| formula | case | functional | remark | quadrupole coupling C_Q of ⁷¹Ga [MHz] |
|---|---|---|---|---|
| low-density amorphous InGaZnO4 (4.75 g/cm³) | Ga atom (bonded to 4 O at 1.83 to 1.86 Å), undefected host, quenched structure no. 3 | LAK on r2SCAN geometries | such values missed their lab check; a learned potential made the glass | 15.6 |